Simulation summary

Compound & Case & Theory & Remark & Result \\
\hline
isolated neutral Cd–In atom pair & sign convention: + for a positive In end, state: lowest found & scalar-relativistic r2SCAN & - & μ(R = 0.8 Å) 0.38 D; μ(R = 0.9 Å) -0.02 D; μ(R = 1 Å) 0.41 D; μ(R = 1.1 Å) -0.01 D; μ(R = 1.2 Å) 0.21 D; μ(R = 1.3 Å) 0.13 D \\
isolated neutral B–Rh atom pair & sign convention: + for a positive Rh end, state: lowest found & scalar-relativistic r2SCAN & - & μ(R = 0.4 Å) -2.19 D; μ(R = 0.45 Å) -2.68 D; μ(R = 0.5 Å) -3.03 D; μ(R = 0.6 Å) -3.58 D; μ(R = 0.7 Å) -3.57 D; μ(R = 0.8 Å) -0.71 D \\
gaseous SiMe2Cl & name: chlorodimethylsilicon & ωB97M-V without VV10//ωB97X-D3(BJ) & - & permanent dipole moment (PDM) 2.08 D \\
gaseous CF3OO & name: trifluoromethylperoxyl radical & ωB97M-V without VV10//ωB97X-D3(BJ) & - & permanent dipole moment (PDM) 0.73 D \\
gaseous ScCp2 & name: bis(cyclopentadienyl)scandium & ωB97M-V without VV10//ωB97X-D3(BJ) & - & permanent dipole moment (PDM) 0.31 D \\
gaseous Fe(iPr-amd)3 & iPr-amd: N,N'-diisopropylacetamidinato & PBE0-D3(BJ) & a ground state's spin is unsure & dipole moment of the molecule, μ 0.16 D; highest occupied molecular orbital eigenvalue, ε$_{HOMO}$ -5.18 eV; theoretical ΔE$_{HOMO}$-LUMO 3.58 eV; zero point energy 1927.7 kJ mol⁻¹; S⦵(298 K) 978 J/(mol K); strongest IR band position (harmonic) 1579 cm⁻¹ \\
gaseous Si(iBu)Cl3 & name: trichloro(isobutyl)silane & ωB97M-V without VV10//ωB97X-D3(BJ) & - & permanent dipole moment (PDM) 2.23 D \\
gaseous B(iBu)3 & - & PBE0-D3(BJ) & - & dipole moment of the molecule, μ 0.45 D; highest occupied molecular orbital eigenvalue, ε$_{HOMO}$ -7.80 eV; theoretical ΔE$_{HOMO}$-LUMO 7.36 eV; zero point energy 970.2 kJ mol⁻¹; S⦵(298 K) 545 J/(mol K); strongest IR band position (harmonic) 3114 cm⁻¹ \\
isolated neutral F–Ne atom pair & sign convention: + for a positive Ne end, state: lowest found & scalar-relativistic r2SCAN & - & μ(R = 0.07 Å) 3.01 D; μ(R = 0.1 Å) 1.32 D; μ(R = 0.125 Å) 2.57 D; μ(R = 0.15 Å) -0.21 D; μ(R = 0.2 Å) -0.41 D; μ(R = 0.25 Å) -0.47 D \\
gaseous Mn(C5Me5)2 & - & PBE0-D3(BJ) & - & dipole moment of the molecule, μ 0.00 D; highest occupied molecular orbital eigenvalue, ε$_{HOMO}$ -4.80 eV; theoretical ΔE$_{HOMO}$-LUMO 4.04 eV; zero point energy 1169.5 kJ mol⁻¹; S⦵(298 K) 688 J/(mol K); strongest IR band position (harmonic) 3035 cm⁻¹ \\
gaseous GaC5Cl2H11O2, the monomer of Ga2(mmp)2Cl4 & from the crystal with space group P21/c, 2 formula units per primitive cell & rev-vdW-DF2 & - & magnitude of the molecular dipole 5.93 D; lowest harmonic vibrational wavenumber 44 cm⁻¹ \\
gaseous Al(Me-amd)3 & Me-amd: N,N'-dimethylacetamidinato & PBE0-D3(BJ) & - & dipole moment of the molecule, μ 0.01 D; highest occupied molecular orbital eigenvalue, ε$_{HOMO}$ -5.20 eV; theoretical ΔE$_{HOMO}$-LUMO 4.91 eV; zero point energy 1034.4 kJ mol⁻¹; S⦵(298 K) 738 J/(mol K); strongest IR band position (harmonic) 1635 cm⁻¹ \\
gaseous ScCp2(OEt) & - & PBE0-D3(BJ) & - & dipole moment of the molecule, μ 0.58 D; highest occupied molecular orbital eigenvalue, ε$_{HOMO}$ -6.12 eV; theoretical ΔE$_{HOMO}$-LUMO 4.86 eV; zero point energy 625.4 kJ mol⁻¹; S⦵(298 K) 504 J/(mol K); strongest IR band position (harmonic) 1204 cm⁻¹ \\
gaseous Si(CH3)3(NH2) & - & ωB97X-D3(BJ) & - & electric dipole magnitude 0.75 D \\
gaseous CuF2 & - & PBE0-D3(BJ) & - & dipole moment of the molecule, μ 0.00 D; highest occupied molecular orbital eigenvalue, ε$_{HOMO}$ -9.98 eV; theoretical ΔE$_{HOMO}$-LUMO 4.24 eV; zero point energy 10.7 kJ mol⁻¹; S⦵(298 K) 256 J/(mol K); strongest IR band position (harmonic) 769 cm⁻¹ \\
gaseous SnH2Br2 & name: dibromodihydridotin & ωB97M-V without VV10//ωB97X-D3(BJ) & - & permanent dipole moment (PDM) 2.19 D \\
gaseous Sc(OMe) & name: methoxoscandium & ωB97M-V without VV10//ωB97X-D3(BJ) & - & permanent dipole moment (PDM) 0.43 D \\
gaseous GaMe(OiPr) & name: isopropoxo(methyl)gallium & ωB97M-V without VV10//ωB97X-D3(BJ) & - & permanent dipole moment (PDM) 0.82 D \\
gaseous BiBr3 & name: bismuth tribromide & ωB97M-V without VV10//ωB97X-D3(BJ) & - & permanent dipole moment (PDM) 3.30 D \\
isolated neutral Ti–In atom pair & sign convention: + for a positive In end, state: lowest found & scalar-relativistic r2SCAN & - & μ(R = 0.25 Å) 0.17 D; μ(R = 0.3 Å) 1.77 D; μ(R = 0.35 Å) 1.53 D; μ(R = 0.4 Å) 1.70 D; μ(R = 0.45 Å) 1.72 D; μ(R = 0.5 Å) -0.28 D \\
gaseous Pb(OMe)4 & - & PBE0-D3(BJ) & - & dipole moment of the molecule, μ 0.03 D; highest occupied molecular orbital eigenvalue, ε$_{HOMO}$ -7.80 eV; theoretical ΔE$_{HOMO}$-LUMO 4.72 eV; zero point energy 432.0 kJ mol⁻¹; S⦵(298 K) 532 J/(mol K); strongest IR band position (harmonic) 1075 cm⁻¹ \\
an isolated pair of neutral Al and Nb atoms & lowest electronic state found, positive if the Nb end is positive & scalar-relativistic r2SCAN & - & μ(R = 0.2 Å) 1.17 D; μ(R = 0.25 Å) 0.02 D; μ(R = 0.3 Å) 0.76 D; μ(R = 0.35 Å) 1.88 D; μ(R = 0.4 Å) 2.95 D; μ(R = 0.45 Å) 3.73 D \\
gaseous NFCl & name: chlorofluoronitrogen & ωB97M-V without VV10//ωB97X-D3(BJ) & - & permanent dipole moment (PDM) 0.86 D \\
gaseous [Zr(OH)4]2 & - & PBE0-D3(BJ) & - & dipole moment of the molecule, μ 1.21 D; highest occupied molecular orbital eigenvalue, ε$_{HOMO}$ -8.33 eV; theoretical ΔE$_{HOMO}$-LUMO 7.79 eV; zero point energy 271.3 kJ mol⁻¹; S⦵(298 K) 594 J/(mol K); strongest IR band position (harmonic) 283 cm⁻¹ \\